Simulation summary

[r2SCAN] Pd3Cu3Au2 (space group Pmmm, No. 47), 197Au Mössbauer spectrum: quadrupole splitting (Au) = 0.85 mm/s, field gradient Vzz (Au) = 7.28 ×10²¹ V/m², field gradient's asymmetry (Au) = 0.81